Calculated properties

Calculations on a sheet of HfZrS4 (+3% biaxial strain in its plane) with LAK yield an ionization potential (IP) of 7.0 eV.
With HSE06@PBE, we obtain for a freestanding sheet of Mo2S3Se (uniaxial Δa/a_0 = +2.4%, with a the shortest lattice vector) (remark: doubtful) an ionization potential (IP) of 5.7 eV.
Calculations on a freestanding sheet of tungsten ditelluride (WTe2) (in-plane strain: +0.75%, biaxial) with PBE+SOC yield an ionization potential (IP) of 4.4 eV.
With HSE06@PBE, we obtain for a freestanding sheet of BiSbTe3 an ionization potential (IP) of 5.3 eV.
With PBEsol+D3(BJ), we obtain for a sheet of BiSbSTe2 (remark: doubtful) an ionization potential (IP) of 4.9 eV.
Calculations on a freestanding sheet of aluminum chloride (AlCl3) (in-plane strain: +1%, biaxial) with r2SCAN yield an ionization potential (IP) of 8.3 eV.
Calculations on a freestanding sheet of HfS3Se3W2 with PBEsol (remark: doubtful) yield an ionization potential (IP) of 5.7 eV.
Calculations on a freestanding sheet of titanium disulfide (TiS2) (lattice parameters set to TiSe2 values) with PBE yield an ionization potential (IP) of 6.1 eV.
Calculations on a freestanding sheet of S4Se2W3 (+3% uniaxial strain along the shortest lattice vector, other dimensions fixed) with PBE (remark: doubtful) yield an ionization potential (IP) of 5.1 eV.
With PBEsol, we obtain for a sheet of W2Mo2S5Se3 (remark: doubtful) an ionization potential (IP) of 5.3 eV.
Calculations on a freestanding sheet of indium monoselenide (InSe) (in-plane strain: +0.75%, biaxial) with TPSS yield an ionization potential (IP) of 6.0 eV.
Calculations on a freestanding sheet of Pb2SSe with RPBE (remark: doubtful) yield an ionization potential (IP) of 4.3 eV.
With PBEsol, we obtain for a sheet of Sn2S3Se (remark: doubtful) an ionization potential (IP) of 6.2 eV.
Calculations on a sheet of GaGe2SbS5 with SCAN (remark: doubtful) yield an ionization potential (IP) of 5.1 eV.
Calculations on a sheet of ZnTeO4 (on the lattice of ZnWO4) with PBEsol yield an ionization potential (IP) of 7.9 eV.
With PBE0@PBE, we obtain for a freestanding sheet of molybdenum ditelluride (MoTe2) (uniaxial Δa/a_0 = +4.8%, with a the shortest lattice vector) an ionization potential (IP) of 5.4 eV.
Calculations on a freestanding sheet of BiS3Sb with BLYP yield an ionization potential (IP) of 6.0 eV.
With PBEsol, we obtain for a freestanding sheet of SSe3W2 (uniaxial ΔL/L_0 = +1% along the in-plane direction orthogonal to a shortest lattice vector) (remark: doubtful) an ionization potential (IP) of 5.1 eV.
With r2SCAN, we obtain for a sheet of WSe2 an ionization potential (IP) of 5.3 eV.
With PBE, we obtain for a freestanding sheet of zirconium disulfide (ZrS2) (uniaxial Δa/a_0 = +1%, with a the shortest lattice vector) an ionization potential (IP) of 6.4 eV.
With r2SCAN, we obtain for a freestanding sheet of Sb2SeTe2 (in-plane strain: +3%, biaxial) (remark: doubtful) an ionization potential (IP) of 5.8 eV.
With HSE06@PBE, we obtain for a sheet of GeSe an ionization potential (IP) of 4.4 eV.
Calculations on a freestanding sheet of BiPSeTe2 with PBE yield an ionization potential (IP) of 5.1 eV.
Calculations on a freestanding sheet of germanium monosulfide (GeS) (in-plane strain: +1.5%, biaxial) with HSE06@PBE yield an ionization potential (IP) of 5.6 eV.